First-principles data

## GaN(10-10):OH,H (one OH per top Ga, one H per top N) + 8.1 HCl nm⁻², 0.99 nm² surface cell
r2SCAN+rVV10 results
remark: a rebuilt layer, which a real surface needn't reach
q_N from Bader analysis before modification, averaged over surface N that will bond to 1 added H: -1.62 e
mean atoms-in-molecules (AIM) Bader charge after the modification for surface N having 1 added H in its coordination shell: -1.47 e
mean interatomic distance, prior to modification, along the N–Ga back bonds that stay intact, for surface N binding 1 added H: 1.938 Å
⟨d(N–Ga)⟩ of the intact back bonds after modification for surface N bonded to 1 of the added H atoms: 1.947 Å